Calculated properties

## α-Al2O3 (space group R-3c), Ga on Al's site next to La on Al's site, charge +1, spin 1/2, about C1 symmetry
PBEsol on HSE06 geometries results
total spin population on the Al atoms: -0.01 electrons
total spin population on the Ga atoms: 0.00 electrons
total spin population on the La atoms: 0.04 electrons
total spin population on the O atoms: 0.97 electrons

## AlN, cobalt dopant on an aluminum site, 0 charge state, spin-2, near-Cs symmetry
r²SCAN on HSE06 geometries results
total spin population on the Al atoms: 0.12 electrons
total spin population on the Co atoms: 2.90 electrons
total spin population on the N atoms: 0.99 electrons